Simulation summary

[HSE06] SrLa2 (I4/mmm), (110) surface, 10.6 Å film: calculated VBM–CBM gap = 0.00 eV
[HISS] Sn5Se6 (C2/m), (010) surface, 18.4 Å film: calculated VBM–CBM gap = 0.00 eV
[PBEsol] PbMn2Cl6 (P-31m), (11-20) surface, 6.4 Å film: calculated VBM–CBM gap = 1.75 eV
[HSE12] Ti5Cu (Cmmm), (100) surface, 8.0 Å film: calculated VBM–CBM gap = 0.00 eV
[PBEsol] Rh5Si2Ge (Pbam): heat of formation = -0.69 eV per atom
[SevenNet-l3i5 (machine-learned potential)] thallium manganese chloride (TlMnCl3) (Pnma), (001) surface, 14.4 Å film: E_surf = 0.09 J/m2
[HSE12s] WSSe (Pmma), atomically thin sheet, 4 layers: ionization potential (IP) = 5.35 eV
[HSE06] AgBi3O4Br2 (Amm2): calculated E_g (direct) = 3.013 eV
[MACE-MPA-0 (machine-learned potential)] CoPtSi (F-43m): atomic volume = 13.9 Å3/atom
[HSE06] InCrS3, atomically thin sheet: electron affinity = 4.62 eV
[PBEsol] dihafnium silicide (Hf2Si) (I4/mcm), Sc-for-Hf substitution (Sc_{Hf}), 1 in 16: DOS near E_F (about ±0.4 eV) = 0.547 states/eV per atom
[TASK] KAgCdSe2 (P-1), Cu-for-Ag substitution (Cu_{Ag}) (site 2 of 2), 1 in 6: calculated largest spacing between adjacent energy levels near the Fermi level = 2.962 eV, calculated E_LUMO − E_HOMO = 2.962 eV
[PBEsol] NaCl-type plutonium monoantimonide, (001) surface, 6.2 Å film: magnetic moment = 2.53 μ_B/atom
[PBEsol] NdTeCl, thin film exposing the (001) face, about 8 Å thick, with S for the outermost Te: magnetic moment = 1.00 μ_B/atom
[r²SCAN+D3(BJ)-ATM] RbLi2F3 (I4/mmm), (100) surface, 9.6 Å film: electron affinity = 0.49 eV
[MACE-MPA-0 (machine-learned potential)] Ta2Ni2GeSi (Pmc21): atomic volume = 13.8 Å3/atom
[PBEsol] BaCu2Al (R-3m), (10-10) surface, 3.7 Å film: mean nearest-neighbor separation = 2.558 Å, z_max − z_min of the slab's atomic positions = 2.776 Å, smallest interatomic separation = 2.313 Å
[PBEsol+DMFT] CsCrTe2 (R-3m), neutral Te vacancy (V_{Te}), 28-atom cell: maximum long-time d-shell magnetic moment in the paramagnetic phase = 3.993 μB, max. d-shell μ_inst = 4.113 μB
[PBEsol] KLi2SbSe4 (I-42m), Bi-for-Se substitution (Bi_{Se}), 1 in 16: ΔE_sub = 1.38 eV
[HSE06] BaAg2Zn2 (I4/mmm), Hg-for-Zn substitution (Hg_{Zn}), 1 in 10: ΔE_sub = -0.41 eV
[HSE06] alpha-ruthenium tetraphosphide (P21/c), (010) surface, 11.6 Å film: mean nearest-neighbor separation = 2.220 Å, z_max − z_min of the slab's atomic positions = 11.20 Å, smallest interatomic separation = 2.160 Å
[r²SCAN+rVV10] monoclinic cobalt monogermanide: DOS near E_F (about ±0.4 eV) = 0.606 states/eV per atom
[HSE06] RuO2 (P42/mnm): DOS near E_F (about ±0.2 eV) = 0.192 states/eV per atom
[r2SCAN] RbHgF2Br (P21/m): atomic volume = 25.8 Å3/atom